Computed values

non-crystalline SiO2 of normal mass density from a bond-switching simulation, one CO molecule, static, min.-energy site, 1 cell, d(center–nearest atom) = 3.26 Å in pristine glass, min. contact d(C···O) = 3.13 Å | r2SCAN+rVV10 (remark: the glass is a bond-switching model) | sum of the net Bader charges of the molecule's atoms -0.01 e | molecular bond distance d_mol 1.136 Å | largest atomic displacement u_max (glass atoms only) 0.03 Å | strain energy E_strain of the host glass 0.00 eV